{"compound": "orthorhombic CaPd₅Au₇", "space_group": "Imm2", "method": "r2SCAN", "Fermi-level density of states g(EF) in the presence of SOC [per eV per atom]": 0.43}
{"compound": "tetragonal Hf₂VFe₅B₂", "space_group": "P4/mbm", "method": "r2SCAN", "Fermi-level density of states g(EF) in the presence of SOC [per eV per atom]": 0.36, "cohesive energy including spin-orbit coupling [eV atom⁻¹]": 5.49}
{"compound": "Bi2CuIrO8", "space_group": "Cmmm", "method": "r²SCAN+U", "Fermi-level density of states g(EF) in the presence of SOC [per eV per atom]": 0.19}
{"compound": "monoclinic La₄RuSn₂", "space_group": "C2/m", "method": "r2SCAN", "Fermi-level density of states g(EF) in the presence of SOC [per eV per atom]": 0.66}
{"compound": "tetragonal Cu₂GeTe₄", "space_group": "I4̄2m", "method": "r²SCAN+rVV10", "Fermi-level density of states g(EF) in the presence of SOC [per eV per atom]": 0.47}
{"compound": "monoclinic La₆Si₂Te₃S", "space_group": "C2/m", "method": "r²SCAN+rVV10", "Fermi-level density of states g(EF) in the presence of SOC [per eV per atom]": 0.39}
{"compound": "rhombohedral Y₂AuAl₆Ge₄", "space_group": "R3̄m", "method": "r2SCAN", "Fermi-level density of states g(EF) in the presence of SOC [per eV per atom]": 0.22}
{"compound": "trigonal Ca₃Cu₂Zn₂Sb₄", "space_group": "P3̄m1", "method": "r2SCAN", "Fermi-level density of states g(EF) in the presence of SOC [per eV per atom]": 0.012}
{"compound": "monoclinic MnRuIr₃", "space_group": "C2/m", "method": "r2SCAN", "Fermi-level density of states g(EF) in the presence of SOC [per eV per atom]": 0.84, "cohesive energy including spin-orbit coupling [eV atom⁻¹]": 5.87}
{"compound": "rhombohedral Y₃Ag₃SbS₈", "space_group": "R3̄m", "method": "r2SCAN", "Fermi-level density of states g(EF) in the presence of SOC [per eV per atom]": 0.16}
{"compound": "V2Co2Pt", "space_group": "P4/mbm", "method": "r2SCAN", "Fermi-level density of states g(EF) in the presence of SOC [per eV per atom]": 0.40, "cohesive energy including spin-orbit coupling [eV atom⁻¹]": 4.98}
{"compound": "Mn2FeIr", "space_group": "I-4m2", "method": "r2SCAN", "Fermi-level density of states g(EF) in the presence of SOC [per eV per atom]": 0.43, "cohesive energy including spin-orbit coupling [eV atom⁻¹]": 4.61}
{"compound": "monoclinic YHf₅N₆", "space_group": "C2/m", "method": "r2SCAN", "Fermi-level density of states g(EF) in the presence of SOC [per eV per atom]": 0.27, "cohesive energy including spin-orbit coupling [eV atom⁻¹]": 7.13}
{"compound": "tetragonal Pt₃In", "space_group": "I4/mmm", "method": "r2SCAN", "Fermi-level density of states g(EF) in the presence of SOC [per eV per atom]": 0.56}
{"compound": "hollandite KIr₄O₈", "space_group": "I4/m", "method": "r2SCAN", "Fermi-level density of states g(EF) in the presence of SOC [per eV per atom]": 0.37, "cohesive energy including spin-orbit coupling [eV atom⁻¹]": 4.81}
{"compound": "Hf2TiRh3", "space_group": "P-3m1", "method": "r2SCAN", "Fermi-level density of states g(EF) in the presence of SOC [per eV per atom]": 1.09, "cohesive energy including spin-orbit coupling [eV atom⁻¹]": 6.24}